First-principles data

Compound	Space group	System	Theory	Remark	Magnetic moment [μB per atom]
Ti2Fe3Pt4	C2/m, monoclinic	-	BEEF-vdW	-	0.83
ReCr2O6	P42/mnm	(100) surface, 9.0 Å film	GGA-PBEsol	-	0.59
MnRuBi4	P2/m, monoclinic	-	SCAN	-	0.62
(1 0 1) RhCo surface	I41/amd, tetragonal	thickness t = 13.0 Å	HSE	-	1.58
TbNbO4	C2/c	-	TM	-	1.00
CoNi2Zn	I4/mmm	(100) surface, 5.3 Å film	GGA-PBEsol	-	0.64
(1 0 0) Rb2RuCl4Br2 surface	I4/mmm, tetragonal	thickness t = 7.1 Å	HSE	-	0.22
Co2SnGe	P21/c	(001) surface, 5.4 Å film	GGA-PBEsol	-	0.39
(1 1 0) FrRbMnF6 surface	F-43m, cubic	thickness t = 6.3 Å	r2SCAN+rVV10	-	0.33
HfVSe3Te	Cm, monoclinic	two-dimensional (2D) nanosheet, 1-layer slab	GGA-PBEsol	-	0.22
HfTa2Mn3	-	slab model of the (110) surface, approximately 9 Å thick	EV93	-	0.45
(1 1 0) ScTiCo2 surface	Fm-3m, cubic	thickness t = 8.5 Å	LDA	-	0.00
Sn2MnTe4	C2/m, monoclinic	-	TM	-	0.53
Fe2Ir3RhPt3	Cm, monoclinic	-	r²SCAN	not the ground state	0.91
(1 1 0) Cs2RuCl6 surface	Fm-3m, cubic	thickness t = 7.2 Å	HSE	-	0.22
(1 0 0) TbNi2B2C surface	I4/mmm, tetragonal	thickness t = 7.0 Å	HSE12	-	1.06
(0 0 1) Co4InS8 surface	F-43m, cubic	thickness t = 4.8 Å	r²SCAN	-	0.23
Rb2MnI6	Fm-3m	-	WC	-	0.34
(1 0 1) Co3PdNi2 surface	P4/mmm, tetragonal	thickness t = 9.8 Å	HISS	-	1.36
MnPt2Ni9	P-3m1, trigonal	-	GGA-PBEsol	-	0.80
SrMnSi	-	slab model of the (100) surface, thickness: approx. 10 Å, indexing: ordered cell, substitution: Ba for outermost Sr	r²SCAN	-	0.91
Pt6Ir4AlCo	Amm2	-	r2SCAN+rVV10	not the ground state	0.45
Cu2MoCl6	R3, rhombohedral	two-dimensional (2D) nanosheet, 2-layer	r²SCAN	-	0.22
Hf2CrN3	I4/mmm	(001) surface, 6.6 Å film	r²SCAN	-	0.51